Calculated properties

* NiHf₆Si₂ (No. 189): DFT (r2SCAN) ε″ (interband, 3 eV) 14, ε″ (interband, 5 eV) 8.6
* Ba4AgAu3 (Pmm2): DFT (r2SCAN) Fermi-level density of states g(EF) in the presence of SOC 0.73 per eV per atom
* InMn₄Nb (No. 216): DFT (r2SCAN) ⟨q_Bader⟩(Nb) 0.72 e, ⟨q_Bader⟩(Mn) -0.17 e, ⟨q_Bader⟩(In) -0.06 e
* Y5PtAg4 (P4/mmm): DFT (r2SCAN) volume-normalized absorption cross section of a small nanosphere in water (400–700 nm) 34 μm²/μm³, volume-normalized absorption cross section of a small nanosphere in water (700–1350 nm) 7.2 μm²/μm³
* Co₃MgBiO₈ (No. 166): hybrid DFT (HSE06) computed energy gap 1.03 eV
* molybdenum pentafluoride (No. 57): r2SCAN+U+rVV10 antiferromagnetic-to-paramagnetic transition temperature 5.1 K, magnetic ordering temperature in the mean-field approximation 38 K, Curie–Weiss temperature -38 K, total magnon bandwidth W_mag 20 meV, spin-wave velocity vsw (maximum) 8.5 km/s, minimum spin-wave velocity 0.75 km/s
* Pd₈Si₂Se (No. 12): DFT (r2SCAN) Si-site Vzz 0.71 ×10²¹ V/m², EFG asymmetry (Si) 0.97, Se-site Vzz -3.09 ×10²¹ V/m², EFG asymmetry (Se) 0.65
* SrMg30CrO32 (P4/mmm): hybrid DFT (HSE06) maximum absolute local magnetic moment on Cr (atomic-sphere integration) 3.03 μB
* C₁₈H₁₂FeN₅O₃ (No. 4): r2SCAN+rVV10 ⟨q_Bader⟩(Fe) 1.33 e, ⟨q_Bader⟩(C) 0.32 e, ⟨q_Bader⟩(O) -0.97 e, ⟨q_Bader⟩(N) -1.04 e, ⟨q_Bader⟩(H) 0.09 e
* AgPd (No. 141): DFT (r2SCAN) PDOS(EF) of palladium 4d orbitals per eV per atom of Pd 0.29, PDOS(EF) of silver 4d orbitals per eV per atom of Ag 0.035
* TlCu6S4 (I4/mmm): DFT (r2SCAN) enthalpy of formation -0.26 eV atom⁻¹
* Ag₃Mg₂Sr (No. 63): DFT (r2SCAN) ε″ (interband, 3 eV) 3.6, ε″ (interband, 5 eV) 3.1
* AlGaFe₃ (No. 166): DFT (r2SCAN) ε″ (interband, 0.5 eV) 62, ε″ (interband, 0.75 eV) 40, ε″ (interband, 1 eV) 30, ε″ (interband, 1.25 eV) 29, ε″ (interband, 1.5 eV) 26, ε″ (interband, 2 eV) 24
* FrIBr₂ (No. 166): r2SCAN + SOC r2SCAN gap with SOC 1.95 eV
* MnAg₈Se₆ (No. 31): DFT (r2SCAN) PDOS(EF) of silver 4d orbitals per eV per atom of Ag 0.045, PDOS(EF) of manganese 3d orbitals per eV per atom of Mn 0.26, PDOS(EF) of selenium 4p orbitals per eV per atom of Se 0.23
* BaIrAl6 (P4/mmm): DFT (r2SCAN) Ir–Al nearest-neighbor distance 2.56 Å, Al–Al nearest-neighbor distance 2.66 Å, Ba–Al nearest-neighbor distance 3.36 Å
* SrBa₅Sb₄ (No. 12): r2SCAN+rVV10 density of states at the Fermi level 0.044 per eV per atom
* AlCu₁₄Pd (No. 38): DFT (r2SCAN) enthalpy of formation -0.08 eV atom⁻¹
* Al₃CoY₁₀ (No. 194): DFT (r2SCAN) magnetic moment at the Co site -0.70 μB
* CuCa₂Si (No. 160): r2SCAN+rVV10 ε″ (interband, 0.5 eV) 25, ε″ (interband, 0.75 eV) 31, ε″ (interband, 1 eV) 36, ε″ (interband, 1.25 eV) 19, ε″ (interband, 1.5 eV) 11, ε″ (interband, 2 eV) 7.1
* YPb₂LiTe₄ (No. 10): r2SCAN shifted to the HSE06 gap + SOC computed energy difference ΔE (absorption onset minus band gap) 0.25 eV, E_onset (direct absorption, α = 10/μm) 1.72 eV, α_dir(589 nm) 15 per μm, limiting efficiency of a 0.5-micrometre-thick solar cell based on the direct absorption spectrum 21.3 %
* CsXeF7 (P213): r2SCAN shifted to the HSE06 gap E_onset (direct absorption, α = 10/μm) 4.90 eV, α_dir(589 nm) 0.00 per μm, limiting efficiency of a 0.5-micrometre-thick solar cell based on the direct absorption spectrum 0.0 %
* CrNiRb₂S₄ (No. 70): hybrid DFT (HSE06) computed energy gap 1.01 eV
* CdSb₂S₄ (No. 12): r2SCAN + SOC valence-band spin-splitting energy 0.00 meV, valence-band spin-splitting strength αv 0.00 eV Å, conduction-band spin splitting 0.00 meV, k-linear conduction-band spin-splitting coefficient 0.00 eV Å